Computed values

At the r2SCAN+U level, Ag2NiRhF8 (space group P2/m) shows a states at the Fermi level per eV per atom of its element (Ag 4d) of 0.56, a states at the Fermi level per eV per atom of its element (Ni 3d) of 0.087, a states at the Fermi level per eV per atom of its element (Rh 4d) of 0.31 and a states at the Fermi level per eV per atom of its element (F 2p) of 0.087.

At the r2SCAN level, In₃AgCa (space group P2₁/m, No. 11) shows a plasma frequency of 4.71 eV, a rms Fermi velocity of 8.10 ×10⁵ m/s, a resistivity times mean free path of 19.0 ×10⁻¹⁶ Ω m², a lowest plasma frequency of 3.15 eV, a highest plasma frequency of 5.79 eV and a resistivity times mean free path along best axis of 13.2 ×10⁻¹⁶ Ω m².